First-principles data

Formula	Space group	Theory	Average Bader charge of K [e]	Average Bader charge of V [e]	Average Bader charge of Te [e]	Average Bader charge of O [e]
KVTeO6	P-31c	r²SCAN	0.90	2.37	3.41	-1.11